Simulation summary

We ran Boltzmann equation in r2SCAN+U on Al2VO5 in C2/c (temperature: 300) and found that its mean relative phonon linewidth at 300 K (BTE, r2SCAN+U) is 1.28 % and its relative contribution of phonon coherences to the lattice thermal conductivity at 300 K (BTE, r2SCAN+U) is 4.25 %.
We ran Boltzmann equation in r2SCAN+U on Rb2VO3 in Cmce (temperature: 300) and found that its mean relative phonon linewidth at 300 K (BTE, r2SCAN+U) is 5.63 % and its relative contribution of phonon coherences to the lattice thermal conductivity at 300 K (BTE, r2SCAN+U) is 17.86 %.
We ran Boltzmann equation in r2SCAN+U on Mn2CrSbO6 in R3, No. 146 (temperature: 300) and found that its mean relative phonon linewidth at 300 K (BTE, r2SCAN+U) is 1.58 % and its relative contribution of phonon coherences to the lattice thermal conductivity at 300 K (BTE, r2SCAN+U) is 2.53 %.
When YCu3Cr4O12 in Im-3 is calculated with Boltzmann equation in r2SCAN+U, the mean relative phonon linewidth at 300 K (BTE, r2SCAN+U) is 0.91 %.
When LaMoO3 in Pnma (temperature: 300) is calculated with Boltzmann equation in r2SCAN+U, the mean relative phonon linewidth at 300 K (BTE, r2SCAN+U) is 2.19 % and the relative contribution of phonon coherences to the lattice thermal conductivity at 300 K (BTE, r2SCAN+U) is 7.14 %.
We ran Boltzmann equation in r2SCAN+U on Mn5Cr4O12 in P-1, No. 2 and found that its mean relative phonon linewidth at 300 K (BTE, r2SCAN+U) is 1.03 %.
We ran Boltzmann equation in r2SCAN+U on SnV6O12 in P-1, No. 2 (temperature: 300) and found that its mean relative phonon linewidth at 300 K (BTE, r2SCAN+U) is 3.00 % and its relative contribution of phonon coherences to the lattice thermal conductivity at 300 K (BTE, r2SCAN+U) is 15.00 %.
When ZnFeF4 in P2/c, No. 13 (temperature: 300, grain: 20) is calculated with Boltzmann equation in r2SCAN+U, the mean relative phonon linewidth at 300 K (BTE, r2SCAN+U) is 6.51 % and the relative contribution of phonon coherences to the lattice thermal conductivity at 300 K (BTE, r2SCAN+U) is 28.61 %.
When Gd3CuO6 in P-1, No. 2 (temperature: 300, grain: 50) is calculated with Boltzmann equation in r2SCAN+U, the mean relative phonon linewidth at 300 K (BTE, r2SCAN+U) is 2.57 % and the relative contribution of phonon coherences to the lattice thermal conductivity at 300 K (BTE, r2SCAN+U) is 12.60 %.
When LiNiNbO4 in P4122, No. 91 (temperature: 300) is calculated with Boltzmann equation in r2SCAN+U, the mean relative phonon linewidth at 300 K (BTE, r2SCAN+U) is 2.57 % and the relative contribution of phonon coherences to the lattice thermal conductivity at 300 K (BTE, r2SCAN+U) is 11.31 %.
When Mg8Mn3O11 in R-3m, No. 166 is calculated with Boltzmann equation in r2SCAN+U, the mean relative phonon linewidth at 300 K (BTE, r2SCAN+U) is 1.50 %.
We ran Boltzmann equation in r2SCAN+U on Cd2Mn3O8 in C2/m (temperature: 300) and found that its mean relative phonon linewidth at 300 K (BTE, r2SCAN+U) is 1.10 % and its relative contribution of phonon coherences to the lattice thermal conductivity at 300 K (BTE, r2SCAN+U) is 2.55 %.